Simulation summary

crystal & symmetry & system & functional & remark & result \\
\hline
clean NiSi(010) surface (indexed in Pnma with b as the shortest axis) & - & F atom (in F4Ta; bonded to Ta; one of 3 alike) of reacted TaF5 (split into F4Ta (on Si) and F (on Si)), surface coverage 0.89 nm⁻² & r2SCAN on r2SCAN+rVV10 geometries & the thin slab distorts; the surface is metastable, as it has a lower form; other products may be lower & ground-state Bader charge of F -0.68 e; Bader charge of F with the core hole (hole charge included) -0.01 e; number of electrons gained by the adsorbate on core-hole formation from Bader analysis, which overestimates the charge transfer 0.73 \\
α-quartz SiO2(0001) with 9.7 geminal silanols per nm², after 6.3 exchanges per nm² of OH for F & - & one impact of a neutral 50 eV Ar atom, incident along the normal, on a line that passes 0.42 Å from F at the top and 1.70 Å from H 0.1 Å below the top, slab at 0 K, at the moment of the greatest force on the projectile & r2SCAN+rVV10 on r2SCAN geometries & not checked against measurements; one trajectory, not a mean & system potential energy measured from that of the unperturbed target and the free projectile 17.57 eV \\
amorphous InGaZnO$_4$ slab bearing 6.9 OH per square nanometer of surface & - & band of the bend of OH bonded to two Zn (mixed with the twist of SiH2 bonded to two O; torsion of OH bonded to Si; the higher in wavenumber of 2 such; one mode per cell) at the reacting site after the step O-SiH3* + H2O → O-SiH2(OH)* + H2 (earlier: SiH3(NiPr2) binds at O-H and loses NiPr2 as HNiPr2), cell covering 1.2 square nanometres & r2SCAN+rVV10 & one small patch, and a learned potential made the glass; the product may have lower forms & participation of the named motion in the band 50 % \\
GaAs & - & Ga vacancy complexed with Se incorporated on the As sublattice, charge -1, spin 1/2, about Cs symmetry, nucleus: Se with 3 Ga at 2.48 Å, part of the defect, 3.8 Å from the atom with the most spin & DD-PBE0 on HSE06 geometries & probably depends on the cell's size & net spin within the atom's Voronoi cell 0.006 electrons \\
MgO & - & Na incorporated on the Mg sublattice complexed with Li incorporated on the Mg sublattice, charge 0, spin 1, about C2v symmetry, nucleus: Na with 6 O at 2.20 to 2.27 Å, part of the defect, 2.27 Å from the atom with the most spin & DD-PBE0 on HSE06 geometries & HSE06, which gave the structure, may spread the hole too far; the isotropic part lacks core polarization & ²³Na isotropic hyperfine coupling constant -2.70 MHz; b(²³Na) [A∥ = a + 2b] -1.19 MHz \\
rutile-structured TiO$_2$ with 1 yttrium substituted for titanium and 1 interstitially incorporated lithium per 16 formula units & - & lowest-energy config. found, stress = 0, SG P1, ideal rutile axes, a ≤ b & PBEsol on r2SCAN+rVV10 geometries & this method missed its lab check; the rutile cell can't hold a distortion that may lower it & optical dielectric constant ε$_{opt}$ (E ∥ a) 6.70; electronic dielectric constant ε$_∞$ along b 6.73; high-frequency relative permittivity parallel to the c axis 7.98 \\
a Si dangling bond (backed by three Si) with N in place of the Si near the interface of SiO2 on Si0.75Ge0.25(001) strained to Si & - & 0.8 Å into the Si0.75Ge0.25 from interface 2 & HSE06 & one site in one model; this method missed its lab check & 29Si isotropic hyperfine interaction at the main spin-bearing atom, charge state -1 -272.5 MHz \\
Si-Si scission by F⁻(aq) (Si model cluster: SiF$_3$-SiH$_2$F) & - & plus 3 explicit H2O, etchant conc. 1 M, proceeding associatively on a path other than the lowest found & r2SCAN-D4/SMD//B3LYP-D4 & this method missed its lab check; rough, as a constrained structure stands in for a saddle & ΔG‡(25 °C, largest rise from reactants or any earlier minimum) 72.6 kJ/mol \\
atomic nitrogen adsorbed on rhodium (111) with chlorine preadsorbed at 6.0 atoms/nm² & - & 1.01 nm² of surface per periodic cell & rev-vdW-DF2 & - & adsorbate net charge from Bader charge analysis -0.64 e; adsorbate-induced work function change 0.17 eV; highest unscaled harmonic adsorbate frequency ω$_{max}$ 548 1/cm \\
Cl + Si(CH$_3$)$_4$ → HCl + Si(CH$_2$)(CH$_3$)$_3$ (abstraction, gas phase) & - & - & CCSD(T)//ωB97X-D3(BJ) & - & Δ$_r$H(298 K) -5.0 kJ/mol \\
PtAl2 & Fm-3m & free-standing 1.88 nm thick (110) film, 9 atomic layers & r2SCAN & - & separation of atomic planes 1 and 2 from the top after relaxation 1.991 Å; separation of atomic planes 2 and 3 from the top after relaxation 2.081 Å; separation of atomic planes 3 and 4 from the top after relaxation 2.086 Å \\
a 6-atom Fe cluster on monolayer MoTe2 & - & lowest form found, unreacted with the surface & HSE06+D3(BJ)//r2SCAN+rVV10 & the same calculation in r2SCAN+rVV10 missed its lab check; a larger cell may hold a lower, longer shape; rests on an intact structure that is metastable against reacting with the surface; the flat form isn't level & E_4 + E_2 − E$_N$ (adsorbed clusters, N the total number of atoms) 1.46 eV \\